Calculated properties

hexagonal TaMoS₂Se₂ (P6̄m2, #187), chlorine dopant on a sulfur site, sublattice concentration 1/8 | PET-OMat-S (machine-learned potential) (remark: doubtful: it includes the strain energy of another functional's geometry) | substitution energy: -0.7 eV
monoclinic HZO (Pc, #7), yttrium dopant on a zirconium site, sublattice concentration 1/4 | DFT (PBE) (remark: doubtful: it includes the strain energy of another functional's geometry) | substitution energy: 2.3 eV
rhombohedral Ti₄C₃N (R3̄m, #166), chlorine dopant on a nitrogen site, sublattice concentration 1/4 | DFT (PBEsol) (remark: doubtful: it includes the strain energy of another functional's geometry) | substitution energy: 3.4 eV
triclinic BiSb₃Se₃Te₃ (P1, #1), cadmium dopant on an antimony site (next to 2 Se and 4 Te), sublattice concentration 1/9 | PET-OMat-S+D3(BJ) (machine-learned potential) | substitution energy: -0.3 eV